First-principles data

| Compound | Space group | System | Functional | Remark | Result |
|---|---|---|---|---|---|
| (11-20)-oriented GdEuO2 surface | R3m | 3.8 Å film | MACE-MPA-0 (machine-learned potential) | - | surface energy 0.52 J/m2 |
| PbSnSeS | C2 | - | rev-vdW-DF2 | doubtful: it includes the strain energy of another functional's geometry | energy of mixing from PbSnS2 and PbSnSe2 in the Pmm2 structure 6.338 meV/atom |
| ordered FeSe0.25Te0.75 | Fmm2 | - | PET-OMat-S (machine-learned potential) | - | volume 21.9 Å³/atom |
| NiCo2SiGe | P3m1 | - | PET-OMat-S (machine-learned potential) | - | bulk modulus 184 GPa |